Simulation summary

- volume diffusion of Ag in fcc Ir: DFT-r2SCAN (remark: this method missed its lab check) energy of the substitutional Ag above the most stable state of Ag there 0.00 eV, energy of the pair of substitutional Ag and a vacancy on Ir sites above the most stable state of Ag there 1.46 eV